Calculated properties

ScNiAl (space group Pnma) by r2SCAN -> calculated band gap Eg 0.00 eV
CuInSb2S5 (space group Cmc2_1) by HSE06 -> calculated band gap Eg 1.41 eV
Sc2Co2Al (space group Cmmm) by r2SCAN -> calculated band gap Eg 0.00 eV
Ta3TeIBr6 (space group P3m1) by HSE06 -> calculated band gap Eg 1.46 eV
Na2CaPbBr6 (space group R3) by HSE06 -> calculated band gap Eg 4.82 eV
MnAuTe2 (space group R-3m) by HSE06 -> calculated band gap Eg 0.00 eV
Cd2P2O7·2H2O (space group P-1) by r2SCAN -> calculated band gap Eg 4.09 eV
RaZnPH (space group P3m1) by HSE06 -> calculated band gap Eg 2.12 eV
Ca2YMn3O9 (space group Pnma) by HSE06 -> calculated band gap Eg 0.00 eV
Sr4Sn3O10 (space group I4/mmm) by HSE06 -> calculated band gap Eg 3.61 eV
BaCaRh2N2 (space group P-4m2) by HSE06 -> calculated band gap Eg 0.00 eV
Rb2Ac2USe6 (space group C2/m) by HSE06 -> calculated band gap Eg 2.72 eV